Calculated properties

1. aqueous cleavage of the Si-O bond of SiF2-O in the ring SiF2O(SiH2O)3 (a cluster model of SiO2) by acid hydrolysis with H3O⁺, microsolvated by 3 extra waters, 1 mol/L etchant, associative route: ωB97M-V/C-PCM//B3LYP-D4 (remark: this method missed its lab check; probably too high, as the hydronium must stay beside the bond) Gibbs energy of the third intermediate relative to the separated reactants (adduct, 25 °C) 88.9 kJ/mol, Gibbs energy of the product complex relative to the separated reactants (25 °C) 68.9 kJ/mol
2. dissociation of adsorbed SiI3CH3 into adsorbed SiI2CH3 and I on Mo(110): rev-vdW-DF2 (remark: this method missed its lab check; it probably has a faster way to split; no saddle, as the path falls straight to the products; a reactant or product has no intact minimum; further bonds break past the saddle) energy of the proposed path's top relative to the gas-phase reactant -1.21 eV
3. the aqueous conversion of [Zn(C2H5O7P2)(H2O)4]⁻ (octahedral, singlet, ligand bound by 2 phosphoryl O, protonated at alcohol O and phosphoryl O) to [Zn(C2H5O7P2)(H2O)2]⁻ (tetrahedral, singlet, ligand bound by 2 phosphoryl O, protonated at alcohol O and phosphoryl O), balanced by liquid water; ligand, in any protonation state: 1-hydroxyethane-1,1-diphosphonate: r2SCAN-D4/SMD//B3LYP-D4 with no outer waters (remark: not checked against measurements) standard Gibbs energy change at 25 °C 14.8 kJ/mol
4. monoclinic ZrO2, Mg substitutional on Zr (Mg_Zr), net charge -2 e: DFT-r2SCAN (remark: such values missed their lab check) initial-state O 1s binding-energy shift from the perfect crystal (one atom 2.5 Å from the defect's centre) -0.81 eV, initial-state O 1s binding-energy shift from the perfect crystal (one atom 3.7 Å from the defect's centre) -0.33 eV
5. InGaZnO4 (amorphous), O atom (bonded to 1 Ga and 3 Zn; to 1 Ga and 2 Zn without the defect; 3.89 Å from the defect) at interstitial H (charge +1; as a hydroxyl; nearest metals Zn at 2.3 Å, Zn at 2.3 Å, Zn at 2.5 Å, In at 2.6 Å and Ga at 2.9 Å): DFT-r2SCAN (remark: not checked against measurements; a learned potential made the glass; without the cell's charged background, about 0.2 eV higher per unit of positive charge; with the core hole its sign may differ) initial-state O 1s binding-energy shift (relative to its element's mean in the defect-free film) 0.74 eV, initial-state O 1s binding-energy shift (relative to the same atom without the defect) 0.37 eV
6. MeSH adsorbed on amorphous SiO2 with 4.1 Si-CH3 per nm², coverage 0.69 per nm², intact: r2SCAN+rVV10 (remark: not checked against measurements; one small patch, and a learned potential made the glass) adsorption energy (negative if bound) -0.46 eV
7. HfF4 (100), reaction Hf(SCH3)3* + F* → Hf vacancy + HfF(SCH3)3(g) at a top Hf atom (originally bonded to 6 F), 1.52 nm² surface cell: rev-vdW-DF2//r2SCAN+rVV10 (remark: not checked against measurements; a state may be metastable) desorption energy of the etch product 3.14 eV
8. zinc-blende GaAs, C-H pair (C_As–H_i), energetically preferred configuration in each charge state: DFT-r2SCAN lowest principal value of the elastic dipole (positive if it expands the crystal) (charge 0) -7.7 eV, middle principal value of the elastic dipole (positive if it expands the crystal) (charge 0) -7.7 eV, highest principal value of the elastic dipole (positive if it expands the crystal) (charge 0) -0.2 eV
9. bromellite (BeO), N substitutional on O (N_O), defects of charge -1, no scattering by free electrons or holes, mean over crystal directions: r2SCAN + T-matrix and Boltzmann transport (remark: this method missed its lab check on dopants that give free carriers; the defect's scattering is probably a little low; the change in the bonds probably reaches beyond the atoms calculated) threshold defect concentration (lowering the lattice thermal conductivity at 300 K by 10%) 5.6e+19 cm⁻³, threshold defect concentration (lowering the lattice thermal conductivity at 300 K by 50%) 1e+21 cm⁻³
10. Cl-precovered Rh(111) (7.0 Cl per nm²) with adsorbed N2, surface cell area 1.01 nm²: optB88-vdW//rev-vdW-DF2 (remark: the same calculation in rev-vdW-DF2 missed its lab check on clean surfaces; it binds differently on the clean surface) change in adsorption energy from the clean surface (positive if weaker) 0.48 eV
11. Cl segregated to the coincidence interface between Mo(110) and N-terminated wurtzite AlN(000-1), substituting at the most open Mo lattice site, areal density one solute per 0.84 nm², 6:5 cell matching, rotation angle 19.5°, AlN in-plane strains of 1.4% and -0.6%: DFT-r2SCAN (remark: not checked against measurements; an idealized interface, with no sites tried inside the AlN) segregation energy from a substitutional site in bulk Mo (negative if bound) 0.05 eV
12. short-circuited Rh(110)/Pca2_1-Hf0.5Zr0.5O2(001)/Rh(110) heterostructure, 8 cation planes thick, ordered alloy, fcc Rh strained to fit the film, abrupt single-domain model, polarization counted from cubic fluorite, polarized from bottom to top, with one O vacancy in the outermost layer at the bottom interface, one per 79 Å², neutral cell, planes counted from the interface that the polarization points away from: r2SCAN+rVV10 (remark: not checked against measurements) defect-induced band shift relative to the Fermi level in cation plane 1 -0.18 eV, defect-induced band shift relative to the Fermi level in cation plane 2 -0.15 eV, defect-induced band shift relative to the Fermi level in cation plane 3 -0.13 eV, defect-induced band shift relative to the Fermi level in cation plane 4 -0.10 eV, defect-induced band shift relative to the Fermi level in cation plane 5 -0.07 eV, defect-induced band shift relative to the Fermi level in cation plane 6 -0.05 eV